{"compound": "monoclinic Y₆N₅F", "space_group": "C2/m, monoclinic", "method": "optB88-vdW", "remark": "doubtful: it includes the strain energy of another functional's geometry", "formation energy from the elements [eV per atom]": -2.40}
{"compound": "rhombohedral RuCo₄NiPt₂", "space_group": "R3̄m, rhombohedral", "method": "r²SCAN", "formation energy from the elements [eV per atom]": 0.04}
{"compound": "CaAu5Si2", "space_group": "Immm", "method": "rMS-RPBEl", "remark": "doubtful: it includes the strain energy of another functional's geometry", "formation energy from the elements [eV per atom]": -0.35}
{"compound": "Hf4O4TeS3", "space_group": "Pmm2", "method": "r2SCAN+D3(BJ)", "formation energy from the elements [eV per atom]": -2.70}
{"compound": "Fe7Pb", "space_group": "I4/mmm", "method": "MS0", "remark": "doubtful: it includes the strain energy of another functional's geometry", "formation energy from the elements [eV per atom]": 0.16}
{"compound": "rhombohedral Ba₂CuO₂F", "space_group": "R3̄m, rhombohedral", "method": "r2SCAN+rVV10", "formation energy from the elements [eV per atom]": -2.60}
{"compound": "trigonal Y₂ZrN₃", "space_group": "P3̄m1, trigonal", "method": "r²SCAN", "formation energy from the elements [eV per atom]": -2.03}
{"compound": "Ta3W6Mo2", "space_group": "C2/m", "method": "PBEsol", "formation energy from the elements [eV per atom]": -0.09}
{"compound": "RuZn2Cu4", "space_group": "R3m", "method": "HSE06", "remark": "doubtful: it includes the strain energy of another functional's geometry", "formation energy from the elements [eV per atom]": 0.08}
{"compound": "orthorhombic HgZn₄S₄Te", "space_group": "Imm2, orthorhombic", "method": "PBEsol", "formation energy from the elements [eV per atom]": -0.59}
{"compound": "tetragonal Pt₅AgSi", "space_group": "P4/mmm, tetragonal", "method": "r²SCAN", "formation energy from the elements [eV per atom]": -0.32}
{"compound": "rhombohedral CaZn₂Ga", "space_group": "R3̄m, rhombohedral", "method": "optB86b-vdW", "formation energy from the elements [eV per atom]": -0.25}
{"compound": "tetragonal Sr₂CoPd₃Ga₄", "space_group": "P4̄m2, tetragonal", "method": "MS-PBEl", "remark": "doubtful: it includes the strain energy of another functional's geometry", "formation energy from the elements [eV per atom]": -0.59}
{"compound": "Y3Mn2In3", "space_group": "P-62m", "method": "HSE06", "remark": "doubtful", "formation energy from the elements [eV per atom]": -0.32}
{"compound": "trigonal InAl₅P₃Sb₃", "space_group": "P3m1, trigonal", "method": "LDA", "remark": "doubtful: it includes the strain energy of another functional's geometry", "formation energy from the elements [eV per atom]": -0.24}
{"compound": "trigonal NbTi₂SnS₈", "space_group": "P3m1, trigonal", "method": "r2SCAN-L", "remark": "doubtful: it includes the strain energy of another functional's geometry", "formation energy from the elements [eV per atom]": -1.13}